HSE06 with spin-orbit coupling where it matters, averaged at 300 K, over all directions run on Si10C9 (C222), carriers: holes finished: direction-averaged hole mass from HSE06 = 0.81 m₀
HSE06 with spin-orbit coupling where it matters, averaged at 300 K, over all directions run on Hg3V2O6 (P-1) finished: direction-averaged hole mass from HSE06 = 0.44 m₀